DFT results

When SnPO₃Cl₃ [No. 2] is calculated with r²SCAN, the K_0 is 17 GPa. When Na₉Fe₄Mo₅O₂₄(PO₄) [No. 160] is calculated with r²SCAN+U, the K_0 is 68 GPa. We ran r²SCAN on BiRuO₄ [No. 43] and found that its K_0 is 108 GPa. We ran r²SCAN+rVV10 on uzonite (tetraarsenic pentasulfide) and found that its K_0 is 14 GPa.